{"formula": "additional O atom in a-Ti38B25N37", "case": "in one cell, at the highest saddle of the easiest endless path, with nearby atoms B 1.39, Ti 1.92, Ti 1.99 Å away, without zero-point energy", "xc": "RPBE on rescaled r2SCAN geometries", "remark": "not checked against measurements; a cell of the glass isn't fully settled; the settled glass's own saddles weren't calculated, which makes the barrier unsure; for H in metallic glasses such barriers are mostly above the measured ones; a learned potential made the glass", "activation energy Qp for permeation from gaseous triplet O2 on a per-atom basis [eV]": -1.39, "activation energy for diffusion [eV]": 2.56}
{"formula": "an extra C atom in amorphous Ta4N", "case": "in one cell, at the highest saddle of the easiest endless path, with nearby atoms Ta 2.00, Ta 2.04, Ta 2.08, Ta 2.11 Å away, without zero-point energy", "xc": "r²SCAN", "remark": "not checked against measurements; for H in metallic glasses such barriers are mostly above the measured ones; a learned potential made the glass", "activation energy for permeation per atom, referenced to carbon in diamond [eV]": 1.04, "activation energy for diffusion [eV]": 2.74}
{"formula": "an extra C atom in amorphous Ti47N33O20", "case": "in one cell, at the highest saddle of the easiest endless path, with nearby atoms N 1.83, Ti 1.95, Ti 1.96, Ti 2.11, Ti 2.13 Å away, without zero-point energy", "xc": "r²SCAN", "remark": "not checked against measurements; an unconverged hop may be higher; the chain of hops may not join up in DFT; for H in metallic glasses such barriers are mostly above the measured ones; a learned potential made the glass", "activation energy for permeation per atom, referenced to carbon in diamond [eV]": 3.26}
{"formula": "additional N atom in a-Ru72B28", "case": "in one cell, at the highest saddle of the easiest endless path, with nearby atoms Ru 1.90, Ru 1.92, Ru 2.00, Ru 2.03, B 2.05 Å away, without zero-point energy", "xc": "PBEsol on rescaled r2SCAN geometries", "remark": "not checked against measurements; for H in metallic glasses such barriers are mostly above the measured ones; a learned potential made the glass", "per-atom permeation barrier relative to gaseous N2 [eV]": 1.54}
{"formula": "additional F atom in a-Ta50Si20N30", "case": "in one cell, at the highest saddle of the easiest endless path, with nearby atoms Ta 2.11, Ta 2.17, N 2.31, N 2.37, Ta 2.40, Ta 2.48, Ta 2.65 Å away, without zero-point energy", "xc": "PBEsol on rescaled r2SCAN geometries", "remark": "not checked against measurements; for H in metallic glasses such barriers are mostly above the measured ones; a learned potential made the glass", "per-atom permeation barrier relative to gaseous F2 [eV]": -0.90}
{"formula": "additional Br atom in a-W2N", "case": "mean over cells, without zero-point energy", "xc": "r²SCAN", "remark": "not checked against measurements; the glass itself settled at a saddle, which makes this unsure; an unconverged hop may be higher; leaves out a cell with no converged saddle; for H in metallic glasses such barriers are mostly above the measured ones; a learned potential made the glass", "per-atom permeation barrier relative to gaseous Br2 [eV]": 5.62}
{"formula": "an extra B atom in amorphous TiSi", "case": "in one cell, at the highest saddle of the easiest endless path, with nearby atoms Si 1.96, Ti 2.06, Ti 2.21, Ti 2.28, Ti 2.33 Å away, without zero-point energy", "xc": "RPBE on rescaled r2SCAN geometries", "remark": "not checked against measurements; the chain of hops may not join up in DFT; for H in metallic glasses such barriers are mostly above the measured ones; a learned potential made the glass", "permeation activation energy per atom, referred to the α-rhombohedral B reference state [eV]": 1.46, "activation energy for diffusion [eV]": 2.03}